Calculated properties

Within PBE, monoclinic CoMn in C2/m is found to have a mean density of states in a window of roughly ±0.2 eV centred on EF of 1.230 states/eV per atom, a spin polarisation in the vicinity of the Fermi level of 17.32 % and a largest local spin magnetic moment μ_spin of 2.432 Bohr magnetons.

trigonal Bi2GeSb2Te7 in P3m1 (under biaxial strain of +3% in the (0001) plane, other dimensions fixed) was studied in HSE06@PBE (remark: doubtful: the step to a band edge, which was taken from another method's bands, may not hold here), where its theoretical lowest direct bandgap equals 0.461 eV.

Within r²SCAN+D4, rhombohedral copper gallium oxide (CuGaO2) in R3m (at a pressure of 6 GPa) is found to have a mean density of states in a window of roughly ±0.2 eV centred on EF of 0.349 states/eV per atom and an average Fermi velocity of 1.763 10⁵ m/s.

Within LDA, SiSn in Cm is found to have a mean density of states in a window of roughly ±0.2 eV centred on EF of 0.042 states/eV per atom.

hexagonal GeIr3Si2Ti3 in P-6 was studied in MACE-MPA-0 (machine-learned potential), where its formation energy from the elements equals -0.88 eV/atom.

Cs4MnCo3F12 in C2/m was studied in PBE+U, where its formation energy from the elements equals -2.74 eV/atom.

cubic barium aluminum tantalate (Ba2AlTaO6) in Fm-3m (input cell with Fm-3m symmetry) was studied in LDA, where its compression modulus equals 191 GPa.

Within PBEsol, tetragonal Mn3O5Zn2 in I4/mmm (same cell size and shape as Cd2Mn3O5) is found to have a mean density of states in a window of roughly ±0.2 eV centred on EF of 0.172 states/eV per atom, a spin polarisation in the vicinity of the Fermi level of 74.42 % and a largest local spin magnetic moment μ_spin of 4.465 Bohr magnetons.

Within PBE+U, Rb3K2Mn3O6 in I-42d is found to have a total magnetic moment per atom of 1.00 Bohr magnetons per atom.

Within PBEsol, orthorhombic AgCs2S4Ta in Fddd is found to have a theoretical lowest direct bandgap of 2.648 eV.

rhombohedral N2VZr in R-3m was studied in PBEsol, where its formation energy from the elements equals -1.52 eV/atom.

Within PET-OMat-S (machine-learned potential), CdRuP2 in R3m (remark: without LO-TO splitting) is found to have a top zone-centre optical mode of 395 1/cm.